Computed values

KBaAgGeTe4 in I222, neutral vacancy on the Ag sublattice by r2SCAN+rVV10 => vacancy-induced Δμ_tot 0.00 Bohr magnetons
layered Li2MnO3 in C2/m, neutral vacancy on the O sublattice by r2SCAN+rVV10 => vacancy-induced Δμ_tot 0.00 Bohr magnetons
HgZrO3 in R-3c, neutral vacancy on the O sublattice by r²SCAN => vacancy-induced Δμ_tot 0.00 Bohr magnetons
Th2CuAu3 in P6/mmm, neutral Cu vacancy by r²SCAN => vacancy-induced Δμ_tot 0.00 Bohr magnetons
chalcopyrite AgInTe2, neutral vacancy on the Ag sublattice by r2SCAN+rVV10 => vacancy-induced Δμ_tot 0.00 Bohr magnetons
SrNb2O6 in P2_1/c, neutral vacancy on the Nb sublattice by r²SCAN => vacancy-induced Δμ_tot 1 Bohr magnetons
Ag3GeO4 in P-43n, neutral vacancy on the O sublattice by r²SCAN => vacancy-induced Δμ_tot -1.99 Bohr magnetons
BeIn2SiO6 in C2, neutral vacancy on the O sublattice by r²SCAN => vacancy-induced Δμ_tot 0.00 Bohr magnetons
Fe2Rh3Zn in P-3m1, neutral vacancy on the Fe sublattice by r²SCAN => vacancy-induced Δμ_tot -4.62 Bohr magnetons
Ca3LaHf4O12 in Pm, neutral vacancy on the O sublattice by r²SCAN => vacancy-induced Δμ_tot 0.00 Bohr magnetons
Cs4ZnSe3 in P2_1/m, neutral vacancy on the Zn sublattice by r2SCAN+rVV10 => vacancy-induced Δμ_tot 0.00 Bohr magnetons
K3ScV2O8 in P-3m1, neutral O vacancy by r²SCAN => vacancy-induced Δμ_tot 0.00 Bohr magnetons
K5Ba3Bi4Hf4O24 in P-43m, neutral vacancy on the O sublattice by LDA => vacancy-induced Δμ_tot 0.00 Bohr magnetons
Pb2ZrO6 in Pbcn, neutral vacancy on the O sublattice by r²SCAN => vacancy-induced Δμ_tot 0.00 Bohr magnetons
MoSeS in P3m1, neutral Mo vacancy by r2SCAN+rVV10 => vacancy-induced Δμ_tot 0.00 Bohr magnetons
ZnPo in F-43m, neutral vacancy on the Zn sublattice by r2SCAN+rVV10 => vacancy-induced Δμ_tot 0.00 Bohr magnetons
CaGd3Tb4N8 in R-3m, neutral vacancy on the N sublattice by r²SCAN (remark: 4f moments left out) => vacancy-induced Δμ_tot 2.78 Bohr magnetons
Zr12Co15Al32 in P4/mmm, neutral Co vacancy by GGA-PBEsol => vacancy-induced Δμ_tot 0.00 Bohr magnetons
La2TiRuO6 in P21/c, neutral O vacancy by r²SCAN => vacancy-induced Δμ_tot 0.00 Bohr magnetons
Ni9MnO10 in C2/m, neutral vacancy on the Ni sublattice by r2SCAN+U => vacancy-induced Δμ_tot 0.00 Bohr magnetons
ordered CuIn0.5Ga0.5TeSe in C2, neutral vacancy on the Cu sublattice by r2SCAN+rVV10 => vacancy-induced Δμ_tot 0.00 Bohr magnetons
Be5TiN4 in Pnnm, neutral vacancy on the N sublattice by r²SCAN => vacancy-induced Δμ_tot 1 Bohr magnetons
monoclinic LaTaO4, neutral vacancy on the Ta sublattice by r²SCAN => vacancy-induced Δμ_tot 1 Bohr magnetons
AgScSi2O6 in C2/c, neutral vacancy on the O sublattice by HSE06 => vacancy-induced Δμ_tot 0.00 Bohr magnetons
Pb2Be8AlTaO14 in Pmc2_1, neutral vacancy on the O sublattice by r²SCAN => vacancy-induced Δμ_tot 0.00 Bohr magnetons
K3Sr5Sm4AsS11 in Pmma, neutral vacancy on the S sublattice by r2SCAN+rVV10 (remark: 4f moments left out) => vacancy-induced Δμ_tot 0.96 Bohr magnetons
ordered In0.8Al0.2N in Cm, neutral vacancy on the N sublattice by r²SCAN => vacancy-induced Δμ_tot 0.00 Bohr magnetons
TaWN2 in P-6m2, neutral N vacancy by r²SCAN => vacancy-induced Δμ_tot 0.00 Bohr magnetons
Mg2Ir5BeB2 in P4/mbm, neutral vacancy on the Mg sublattice by r²SCAN => vacancy-induced Δμ_tot 0.00 Bohr magnetons
SrIr2Si2 in I4/mmm, neutral vacancy on the Sr sublattice by r²SCAN => vacancy-induced Δμ_tot 0.00 Bohr magnetons
BiCu3Al4O12 in Im-3, neutral O vacancy by r²SCAN => vacancy-induced Δμ_tot 2 Bohr magnetons
Mg3Al14O24 in Cm, neutral vacancy on the Al sublattice by r²SCAN (remark: unsure) => vacancy-induced Δμ_tot 0.00 Bohr magnetons